DFT-r2SCAN predicts that the ISiY2(0001) surface (space group P-3m1, #164) has a surface energy of 0.44 J/m2.
r2SCAN+rVV10 predicts that the (105) surface of CsPd2Sb2 (space group I4/mmm) (remark: perhaps lowered by a distortion) has a surface energy of 0.51 J/m2.
DFT-r2SCAN predicts that the (001) surface of BaRhGe (space group Pnma) has a surface energy of 0.42 J/m2.
DFT-r2SCAN predicts that the AcAlRhSi2(100) surface (space group I4mm, #107) has a surface energy of 1.17 J/m2.